- orthorhombic Mg<sub>15</sub>ZrSi<sub>16</sub>O<sub>48</sub> (space group No. 35): PBE0 calculated electronic band gap 2.2 eV